When a primary knock-on nitrogen atom in Si2N2O (Si2N2O-type structure (a > b > c), 3 Si neighbours, 200 atoms, 0 K, knock-on launched ≈3° from [001], 63° off the nearest bonded-neighbour direction, 0.2 Å impact parameter with the N atom 4.8 Å ahead) is calculated with r²SCAN molecular dynamics, the maximum kinetic energy of any atom other than the PKA at a recoil energy of 35.7 eV is 11.6 eV, the maximum kinetic energy of any atom other than the PKA at a recoil energy of 42.8 eV is 16.1 eV, the maximum kinetic energy of any atom other than the PKA at a recoil energy of 51.4 eV is 21.7 eV, the maximum kinetic energy of any atom other than the PKA at a recoil energy of 56.3 eV is 24.9 eV and the maximum kinetic energy of any atom other than the PKA at a recoil energy of 61.6 eV is 28.3 eV.